amorphous SiO₂ slab bearing 4.1 OH per square nanometer of surface, band of the torsion of OH bonded to Si (one mode per cell) at the reacting site after the step O-H* + O-MoOCl3* → (O)2MoOCl2* + HCl (earlier: MoOCl4 binds at O-H and loses Cl as HCl), simulation cell of 1.5 nm² | DFT (PBEsol) (remark: not checked against measurements; one small patch, and a learned potential made the glass; another conformer than in r2SCAN+rVV10; the product may have lower forms; less sure, as it couples to atoms that were held; rough, from few k-points) | IIR per cell (in-plane, x + y): 8.1 km/mol